First-principles data

DFT (PBE) gives Tl3Cl2Br in P-6m2, No. 187 a calculated bandgap of 2.21 eV.
DFT (PBEsol) predicts that Li2InSn in Fm-3m has a cell volume per atom of 19.0 Å3/atom.
DFT (PBE) gives PtAgRh3 in R3m, No. 160 a heat of formation of 0.10 eV atom⁻¹.
MS2 predicts that In2AlGaN4 in Cm, No. 8 ((100) plane strained biaxially by +1%) has a cell volume per atom of 13.2 Å3/atom.
PET-OMat-S (machine-learned potential) gives Si6Ge5Sn in P3m1 a stiffness matrix element C44 of 40.40 GPa.
DFT (PBE) gives ScCu2InO4 in P-3m1, No. 164 (under uniaxial strain of -1% in the [1-100] direction) a strain energy E_s of 0.706 meV/atom and an applied uniaxial stress (σ > 0 for tension) of -1.464 GPa.
HSE03 gives CdMg3O4 in P3m1 a calculated bandgap of 2.39 eV.
PET-OMAD-S+D3(BJ) (machine-learned potential) gives InAlBN3 in Cm a cell volume per atom of 9.9 Å3/atom.
DFT (PBE) gives Ga2AlP3 in P3m1 (remark: without LO-TO splitting) a top zone-centre optical mode of 430 cm^-1.
PBE+D3(BJ) predicts that Mo4SSe4Te3 in P3m1 (+3% biaxial strain in the (0001) plane) has an out-of-plane strain normal to (0001) of -1.261 %.
HSE06 hybrid DFT predicts that InAlN2 in P3m1, No. 156 has a calculated minimum direct band gap of 1.558 eV. Measurements on Al0.5In0.5N (alloy, wurtzite, P63mc) find an optical gap of 2.56 eV (film, sputtered on sapphire, degenerate n-type 10^20-10^21 cm-3, Burstein-Moss shifted).
DFT (PBEsol) gives TaNbC2 in Pm, No. 6 a heat of formation of -0.14 eV atom⁻¹.
DFT (PBEsol) predicts that Fe2Pt3Ni3 in P4mm, No. 99 has a D(E) averaged from about 0.2 eV below to about 0.2 eV above E_F of 0.868 states/eV per atom, a degree of spin polarisation around E_F of -54.68 % and a maximum site-projected spin moment of 3.063 μB.
optB86b-vdW predicts that Ti5Nb2NiSi8 in Pm, No. 6 has a D(E) averaged from about 0.4 eV below to about 0.4 eV above E_F of 0.482 states/eV per atom.
DFT-LDA gives MoRe3 in P6_3/mmc, No. 194 (remark: doubtful: it includes the strain energy of another functional's geometry) a structural energy difference relative to the Pmm2 form of -2.06 meV/atom.
DFT (PBE) gives BaPdZnAs2 in C2/m (+2.4% biaxial strain in the (001) plane) a largest As–ligand distance in the first coordination shell of 2.677 Å and an out-of-plane strain normal to (001) of -1.404 %.